* trigonal Cd2AsCl [No. 156], under biaxial strain of -3.6% in the (0001) plane: PBEsol+D3(BJ) lowest ω_opt(Γ) (< 0 if imaginary) 19.37 cm^-1
* tetragonal Mn2Fe2PtNi5 [No. 99]: r2SCAN+rVV10 volume per atom 12.0 Å³/atom
* triclinic Re3S4Cl [No. 2], under biaxial strain of +1.5% in the (001) plane: PET-OMAD-S+D3(BJ) (machine-learned potential) energy relative to the unstrained structure 3.603 meV atom⁻¹, average in-plane normal stress (+ tensile, − compressive) 1.922 GPa
* monoclinic SnSi2O6 [No. 5], +2% [001] uniaxial strain: rev-vdW-DF2 volume per atom 13.9 Å³/atom
* RuNbO4 [Cmmm], +3.6% uniaxial strain along [100]: DFT-LDA (remark: doubtful: the average over energy may be far from the value at the Fermi level itself, and can even change the other way) mean density of states in a window of roughly ±0.2 eV centred on E_F 0.819 states/eV per atom
* hexagonal W2MoReS8 [No. 187], under an applied pressure of 0.5 GPa: rev-vdW-DF2 mean density of states in a window of roughly ±0.4 eV centred on E_F 0.298 states/eV per atom
* tetragonal Pb2SnTiO6 [No. 99], under biaxial strain of -1% in the (001) plane: MACE-MPA-0 (machine-learned potential) volume per atom 14.0 Å³/atom
* orthorhombic FeCoGa2 [No. 26]: SevenNet-0 (machine-learned potential) Voigt–Reuss–Hill shear modulus 29.79 GPa, Young's modulus (Voigt–Reuss–Hill average) 81.60 GPa, Poisson's ratio (Hill) 0.370, longitudinal sound velocity v_l (polycrystalline) 4.157 km/s, v_t (polycrystal) 1.890 km/s, Debye temperature (elastic) 272.2 K
* Sr2MgB2S6 [C2/m]: DFT (PBEsol) lowest ω_opt(Γ) (< 0 if imaginary) -61.75 cm^-1
* tetragonal Ba2ScNbO6 [No. 123]: PET-OMat-S (machine-learned potential) B_0 138 GPa
* cubic TiSiO4 (titanium orthosilicate) [No. 216]: PET-OMat-S (machine-learned potential) volume per atom 21.0 Å³/atom
* cubic RbTl2Bi [No. 225]: DFT (PBE) lattice parameter a 8.292 Å, density ρ 8.193 g/cm3, average nearest-neighbor distance 3.591 Å, shortest Bi–neighbor distance in the first coordination shell 3.591 Å, longest Bi–neighbour distance in the first coordination sphere 3.591 Å